Computed values

Task: estimate the GGA-PBEsol result for the band of the bend of OH bonded to Si (mixed with the Si-O stretch of OH bonded to Si; motion of the slab's own bonds; the lower in wavenumber of 2 such; one mode per cell) at the reacting site before the step O-H* + Si2Cl6 → O-Si(SiCl3)Cl2* + HCl (SiCl3 = trichlorosilyl) on a-SiO2 (4.1 OH/nm²) (A_cell = 1.5 nm²) (remark: not checked against measurements; one small patch, and a learned potential made the glass; less sure, as it couples to atoms that were held).
Answer: infrared intensity (per cell, field normal to the surface) 21 km/mol

Q: What does GGA-PBEsol give for the band of the rock of NH2 bonded to Si (one mode per cell) at the reacting site after the step N-H* + SiH3(NiPr2) → N-SiH3* + HNiPr2 on (0001) face of beta-Si3N4 carrying 6.0 NH2 sites and 6.0 NH sites per nm² (A_cell = 1.5 nm²) (remark: not checked against measurements; the product may have lower forms; less sure, as it couples to atoms that were held)?
A: The infrared intensity (per cell, field normal to the surface) is 0.3 km/mol.

Q: What does r2SCAN+rVV10 give for the band of the Si-H stretch of SiH bonded to three Si (one mode per cell) at the reacting site before the step Si-H* + HfCl4 → Si-HfCl3* + HCl on H-saturated Si(100)-2×1 (two H per dimer, one on each Si) (A_cell = 1.2 nm²) (remark: not checked against measurements; this method's intensities are noisy on Si and Ge, and weak ones by twofold or more)?
A: The infrared intensity (per cell, field normal to the surface) is 17 km/mol.

Q: What does rev-vdW-DF2 give for the band of the bend of GeH bonded to three Ge (2 modes per cell) at the reacting site after the step SiH3* → SiH* + H2(g) (at two bonded surface atoms (Ge-SiH3 and Ge-H)) on otherwise H-covered Ge(110) (1.4 nm² cell) (remark: not checked against measurements; the product may have lower forms)?
A: The infrared intensity (per cell, field normal to the surface) is 1.3 km/mol.

Task: estimate the GGA-PBEsol result for the band of the C-O stretch of CO bonded to Mo (the lower in wavenumber of 2 such; 2 modes per cell) at the reacting site after the step Mo(CO)6 → Mo(CO)5* + CO on HfO2(-111) (monoclinic, hydroxylated, terminal OH 2.3/nm², bridging OH 2.3/nm²) (A_cell = 1.3 nm²) (remark: not checked against measurements; the product may have lower forms).
Answer: infrared intensity (per cell, field normal to the surface) 210 km/mol